First-principles data

compound & space group & case & theory & remark & result \\
\hline
SnSSe & Cm & sheet, 2 layers & HSE06@PBE & doubtful & conduction band minimum below the vacuum level 5.15 eV \\
In2SeS & R3m & sheet, 4 layers & MACE-MPA-0+D3(BJ) (machine-learned potential) & - & energy of cleavage 0.28 J/m² \\